Computed values

compound  space group  method  alloy formation enthalpy from the C2/m parent compounds ScGa₂Al₃N₆ and Y₂ScAl₃N₆ [meV atom⁻¹]
Al₃GaN₆ScY  C2  r2SCAN+rVV10  15.73